Task: estimate the DFT-r2SCAN result for the (11-20) surface of MgCd2S2Te [P3m1] (8.5 Å film).
Answer: EA 3.75 eV

Task: estimate the SevenNet-0 (machine-learned potential) result for the (110) surface of Sc5RhPd4 [P4/mmm] (9.2 Å film).
Answer: E_surf 1.02 J m-2

Task: estimate the r2SCAN+rVV10+SOC result for Te substituting for Bi in SrCuBi [P-6m2] (1 in 8).
Answer: ΔE_sub -0.94 eV

Task: estimate the DFT-HSE06 result for the (11-20) surface of HfTa2NbC4 [R3m] (7.9 Å film).
Answer: calculated energy gap 0.00 eV

Task: estimate the DFT-PBEsol result for Ba2Ga3Si [P-6m2].
Answer: bulk modulus K 46 GPa

Q: What does DFT-r2SCAN give for an As_Ga^× center (site 4 of 4) in ordered In0.2Ga0.8As0.2Sb0.8 [Cm, No. 8] (30-atom cell)?
A: The average outward displacement of the defect's nearest neighbors is 0.103 Å and the maximum atomic displacement in the host lattice is 0.206 Å.

Q: What does DFT (LDA) give for a neutral Si vacancy (site 4 of 11) in GeSi15 [Pmm2] (32-atom cell)?
A: The calculated energy of the lowest unoccupied state relative to the highest occupied state is 0.000 eV.

Q: What does DFT (LDA) give for a Cd_Sn center in intermetallic Ga5AlSn [P4/mmm, No. 123] (1 in 4)?
A: The near-Fermi-level density of states (DOS, window half-width ≈ 0.4 eV) is 0.387 states/eV per atom.

Task: estimate the DFT (LDA) result for a C_i^× center in intermetallic Sc2CoNiGa10 [P4/mmm, No. 123] (28-atom cell, from the pure elements) (remark: doubtful: it includes the strain energy of another functional's geometry).
Answer: formation enthalpy 1.85 eV

Task: estimate the DFT-PBEsol result for a N_O center (site 4 of 4) in SrGa2B2O7 [Cmcm, No. 63] (7.14% N).
Answer: net spin magnetization integrated over the cell 1 Bohr magnetons and largest on-site spin moment 0.442 Bohr magnetons

Task: estimate the DFT-HSE06 result for ordered Ta0.5Nb1.5CN(11-20) surface [P-6m2, No. 187] (6.0 Å film).
Answer: vacuum work function 4.03 eV

Task: estimate the DFT-PBEsol result for a Ga_i^× center in barium gallium aluminum sulfide (BaGaAlS4) [P4/nbm, No. 125] (28-atom cell, from the pure elements).
Answer: formation enthalpy 1.79 eV